r2SCAN run on Zr₃C₂ (space group Fddd) finished: elastic stiffness constant C11 = 310 GPa, elastic stiffness constant C12 = 98.6 GPa, elastic stiffness constant C13 = 74.7 GPa, elastic stiffness constant C22 = 296 GPa, elastic stiffness constant C23 = 86.1 GPa, elastic stiffness constant C33 = 334 GPa
r2SCAN run on ScMgPdAg (space group F-43m) finished: absorption cross section per particle volume (C_abs/V) for a small sphere immersed in water, 400 to 700 nm = 31 μm²/μm³, absorption cross section per particle volume (C_abs/V) for a small sphere immersed in water, 700 to 1350 nm = 4.6 μm²/μm³
r2SCAN run on Y₃Ni₃Zn₈ (space group Immm) finished: V/N = 16.5 Å3/atom
r2SCAN+rVV10 shifted to the HSE06 gap run on As₂P (space group Cm) finished: theoretical excess of the optical onset over the energy gap = 0.41 eV, optical absorption edge at 10 μm⁻¹ (direct transitions only) = 2.07 eV, α_dir(589 nm) = 10 per μm, ideal solar conversion efficiency of a 0.5 micron thick PV cell without phonon-assisted absorption = 17.2 %
r2SCAN run on Sc₅Ru₆Si (space group Immm) finished: formation energy per atom = -0.60 eV atom⁻¹
HSE06 run on C₁₃H₁₀ClN₃OS (space group P1̄) finished: theoretical energy gap = 3.72 eV
r2SCAN+rVV10 run on C₆H₃Ag₂ClO₄S (space group P2₁/c) finished: number of electrons in occupied 2p states per O atom = 4.8, VBM-referenced center of mass of the occupied O 2p partial DOS = -4.64 eV, number of electrons in occupied 3p states per S atom = 1.3, VBM-referenced center of mass of the occupied S 3p partial DOS = -7.78 eV, number of electrons in occupied 3p states per Cl atom = 5.1, VBM-referenced center of mass of the occupied Cl 3p partial DOS = -3.68 eV
r2SCAN run on Fe7Ni2 (space group P-3m1) finished: electronic density of states at the Fermi level N(E_F) = 0.58 per eV per atom
r2SCAN run on V₂RuGa (space group Immm) finished: unscreened Drude plasma frequency ħω_p = 3.62 eV, lowest bare plasma energy over all polarisations = 2.24 eV, first (lowest) plasmon energy = 19.89 eV, solar absorptivity of the opaque material = 41 %, visible light transmittance of a 10 nm film = 15 %, width of the hyperbolic region = 0.00 eV
r2SCAN run on YFe2P2 (space group I4/mmm) finished: modulus of rigidity (G) = 113 GPa, modulus of elasticity in tension = 251 GPa, lateral contraction ratio ν = 0.11, density ρ = 6.27 g cm⁻³, bulk modulus (K) = 105 GPa, universal elastic anisotropy index = 0.37
r2SCAN run on Na₃Mn₂US₆ (space group C2/m) finished: electron effective mass at 9° from [101] = 5.9 m0, m_e* along b = 10 m0, electron effective mass at 5° from [101̄] = 14 m0
r2SCAN run on CaBe₂As₂ (space group P3̄m1) finished: m_h (∥ ab) = 0.25 m0, c-axis hole effective mass = 0.56 m0